Computed values

Q: What does r2SCAN+rVV10 give for Pa2PI2 (P-3m1)?
A: The partial DOS of Pa 6d states at EF per eV and Pa atom is 0.33, the partial DOS of Pa 5f states at EF per eV and Pa atom is 1.05, the partial DOS of P 3p states at EF per eV and P atom is 0.011 and the partial DOS of I 5p states at EF per eV and I atom is 0.017.

Task: estimate the r2SCAN+U result for barbosalite (Fe₃P₂O₁₀H₂).
Answer: average Fe Bader charge 1.87 e, average H Bader charge 0.63 e, average P Bader charge 3.90 e and average O Bader charge -1.47 e

Task: estimate the r²SCAN result for the zirconium manganese germanide Zr₄Mn₂Ge₅ (Ibam).
Answer: magnetization M 0.0 μB/atom

Task: estimate the r²SCAN result for ZrTi₂Co intermetallic (P4/mmm).
Answer: ε″ (interband, 0.5 eV) 80, ε″ (interband, 0.75 eV) 56, ε″ (interband, 1 eV) 37, ε″ (interband, 1.25 eV) 33, ε″ (interband, 1.5 eV) 29 and ε″ (interband, 2 eV) 23

Q: What does HSE06 give for ScGeMoO₆ (P4₂nm)?
A: The computed energy gap is 2.4 eV.

Task: estimate the r²SCAN result for Y₃CuAl₂ intermetallic (P4/mmm).
Answer: real permittivity ε′ at 633 nm 5.0 and imaginary part of the relative permittivity at 633 nm 23

Task: estimate the r²SCAN result for ordered SrAu₂Ge₁.₅Si₀.₅ (P4̄m2).
Answer: width of the energy range where the principal components of Re ε differ in sign 0.00 eV and mean imaginary part of the interband dielectric function from 800 to 2500 nm 30

Q: What does r²SCAN give for YZrZn3 (Cmcm)?
A: The elastic shear modulus is 48.5 GPa, the tensile modulus is 123 GPa, the Poisson's coefficient ν is 0.27, the calculated density is 6.43 g cm⁻³, the K is 87.5 GPa and the elastic anisotropy (universal index) is 0.43.

Q: What does r²SCAN give for MgPdZn₂ intermetallic (Pmmn)?
A: The ρλ product along the least favorable axis is 12.5 ×10⁻¹⁶ Ω m².

Q: What does r²SCAN give for Zr2ON2 (C2/m)?
A: The electronic band gap at the r2SCAN level without SOC is 2.11 eV.

Task: estimate the r2SCAN+rVV10 result for the barium zinc gallium nitride Ba₂ZnGaN (P2₁/m).
Answer: zinc electric field gradient (Vzz) -14.5 ×10²¹ V/m², ηQ(Zn) 0.53, modulus of the zinc nuclear quadrupole coupling e²Qq/h 42.8 MHz, highest zero-field quadrupole resonance frequency of the Zn nuclei 12.3 MHz, gallium electric field gradient (Vzz) -9.88 ×10²¹ V/m² and ηQ(Ga) 0.27

Task: estimate the r²SCAN result for NP-SnPdLa (remark: metallic, and in good metals electrons carry most of the heat).
Answer: K/G 2.79, longitudinal sound velocity 3.81 km s⁻¹, transverse elastic wave velocity vt 1.88 km s⁻¹, average elastic wave velocity vm 2.11 km s⁻¹, Debye temperature (ΘD) 216 K and amorphous limit of the lattice thermal conductivity 0.50 W m-1 K-1